Simulation summary

Within HISS, a P dopant on a N site (P_N) in a sheet of HfNAt (substitution level 1/8) (remark: doubtful) is found to have an electron affinity of 3.64 eV.
orthorhombic Sc6Ru5Ag in Immm was studied in SevenNet-0 (machine-learned potential), where its formation enthalpy equals -0.56 eV/atom.
A two-dimensional crystal of rhombohedral ScSiSe3 in R-3 (4 monolayers) was studied in r2SCAN+D3(BJ), where its me* equals 0.61 mₑ.
A neutral Sn-site vacancy (V_Sn) in tetragonal AgSn2 in I4/mmm (27-atom cell, Ag-rich growth conditions) was studied in BEEF-vdW (remark: doubtful: it includes the strain energy of another functional's geometry), where its formation energy equals 0.27 eV.
Cd substituting for In in InAsS in P21/m (1 in 8) was studied in PBEsol, where its lattice parameter along the a axis equals 3.988 angstrom, its unit cell dimension b equals 3.782 angstrom, its cell length c equals 8.502 angstrom, its average bond length at the dopant site (6 nearest neighbors) equals 2.741 angstrom and its change in cell volume per atom equals 0.578 %.
Within r²SCAN, cubic ZrS2 in Fd-3m is found to have a modulus of rigidity (Hill average) of 30.10 GPa, a Hill-averaged Young's modulus of 73.67 GPa, an elastic modulus C11 of 72.67 GPa, an elastic modulus C12 of 30.35 GPa, an elastic modulus C44 of 38.12 GPa and a VRH Poisson's ratio of 0.224.
Within r²SCAN, the (110) surface plane of tetragonal Sc2NiAg in P4/mmm (4.5 Å thick layer) is found to have a ⟨dNN⟩ of 2.553 angstrom, a slab thickness between the outermost nuclei of 2.350 angstrom and a separation of the closest pair of atoms of 2.461 angstrom.
Within EAM (force field), hexagonal Ta2Ni3Al in P6_3/mmc is found to have a bulk elastic modulus of 144 GPa.
The (100) surface of CeIr2Ge2 in P4/nmm (6.3 Å film) was studied in PBEsol (remark: doubtful: the cell's symmetry or starting geometry may have kept it from a lower structure), where its electronic density of states near the Fermi level (within about 0.2 eV) equals 1.752 states/eV per atom, its electron spin polarization in an energy window around EF equals 53.36 % and its largest atomic spin magnetic moment equals 0.735 μ_B.
The (001) surface plane of monoclinic Ta2NbMo8 in C2/m (20.5 Å thick layer) was studied in HSE06 (remark: doubtful: it includes the strain energy of another functional's geometry), where its surface energy γ equals 3.55 J m-2.
Within BLYP, the (100) surface of ZrWCoSi2 in I-4m2 (5.6 Å film) (remark: doubtful: it includes the strain energy of another functional's geometry) is found to have a surface energy γ of 1.47 J m-2.
Within r²SCAN, a neutral Mg-on-Ag antisite in MgAgSn in F-43m (24-atom cell) is found to have an average outward displacement of the defect's nearest neighbors of 0.099 angstrom and a greatest distance moved by any host atom of 0.173 angstrom.
Within PBEsol, a neutral La-site vacancy (V_La) (site 2 of 4) in tetragonal La9AlSn2 in P4/mmm (relative to the pure elements, supercell of 24 atoms) is found to have a formation energy of 1.42 eV.
Sn substituting for Bi in Bi2Sb2SeTe5 in C2/m (1 in 6) was studied in HSE06+D3(BJ) (remark: doubtful: it includes the strain energy of another functional's geometry), where its substitution energy equals 0.27 eV.
Within PBEsol+DMFT, a neutral vanadium-site vacancy (v_V) in tetragonal Zr2VPt in P4/mmm (32-atom supercell) is found to have a max. long-lived d moment (PM state) of 1.319 μ_B and a largest unscreened (instantaneous) d-shell local moment of 2.291 μ_B.
A P dopant on a N site (P_N) (site 1 of 2) in rhombohedral Sc5N4 in R-3m (6.25% P-doped) was studied in HSE06, where its electronic density of states near the Fermi level (within about 0.4 eV) equals 0.269 states/eV per atom.
The (110) surface plane of tetragonal Sc3Ru2Cu in P4/mmm (9.1 Å thick layer) was studied in LDA (remark: doubtful), where its electronic density of states near the Fermi level (within about 0.2 eV) equals 0.713 states/eV per atom.
Within r2SCAN+SOC, a Lu dopant on a Zr site (Lu_Zr) in rhombohedral Ti2ZrMoC4 in R3m (substitution level 1/4) is found to have an electronic density of states near the Fermi level (within about 0.4 eV) of 0.245 states/eV per atom.
Within PBEsol, a neutral Si-on-Zn antisite defect (Si_Zn) in tetragonal BaZn2Si2 in I4/mmm (25-atom supercell) is found to have an electronic density of states near the Fermi level (within about 0.4 eV) of 0.259 states/eV per atom.
Within HSE06, the (110) surface plane of orthorhombic MgCdSSe in Pmn2_1 (10.8 Å thick layer) is found to have an E_vac − E_VBM of 6.62 eV.
Within r²SCAN, a Ga dopant on a B site (Ga_B) in tetragonal YMn2B2 in I4/mmm (substitution level 1/10) is found to have a lattice parameter along the a axis of 3.639 angstrom, a cell length c of 10.04 angstrom, an average bond length at the dopant site (4 nearest neighbors) of 2.390 angstrom and a change in cell volume per atom of 3.566 %.
Within HSE06, the (100) surface of Fe4CoPt3 in I4/mmm (5.6 Å film) (remark: doubtful: it includes the strain energy of another functional's geometry) is found to have a surface energy γ of 2.03 J m-2.
orthorhombic Pt2Al in Pnma was studied in LDA, where its calculated E_gap equals 0.00 eV.
Within PBEsol, the (100) surface of In4GaAsSb4 in I-4m2 (9.0 Å film) is found to have an E_vac − E_VBM of 4.56 eV.